DFT results

hybrid DFT (HSE06) predicts that Bi2AsS2 [C2/m] has a calculated Eg of 0.77 eV.

HISS predicts that ZrInSb2 [Amm2] has a DOS within ~0.4 eV of EF of 0.251 states/eV per atom.